HgZnO₂ [No. 166]
functional: r2SCAN
electronic permittivity: 6.13
ionic permittivity: 4.98
refractive index: 2.48
birefringence: 0.375
reflectance below the gap: 0.180
electronic polarisability: 8.10 Å³ per formula unit

KNaThF₆ [No. 147]
functional: r2SCAN
electronic permittivity: 2.21
ionic permittivity: 5.32
refractive index: 1.49
birefringence: 0.004
reflectance below the gap: 0.038
electronic polarisability: 9.25 Å³ per formula unit